Calculated properties

formula; symmetry; theory; result
CdBeSe2; Pmc21, No. 26; r2SCAN; "rms displacement at 298 K (Cd, a) 0.123 Å; rms displacement at 298 K (Cd, b) 0.117 Å; rms displacement at 298 K (Cd, c) 0.117 Å; rms displacement at 298 K (Be, a) 0.115 Å; rms displacement at 298 K (Be, b) 0.110 Å; rms displacement at 298 K (Be, c) 0.106 Å"
SrCu2O3; Cmmm, No. 65; r2SCAN; "rms displacement at 298 K (Sr, a) 0.075 Å; rms displacement at 298 K (Sr, b) 0.087 Å; rms displacement at 298 K (Sr, c) 0.081 Å; rms displacement at 298 K (Cu, a) 0.062 Å; rms displacement at 298 K (Cu, b) 0.062 Å; rms displacement at 298 K (Cu, c) 0.105 Å"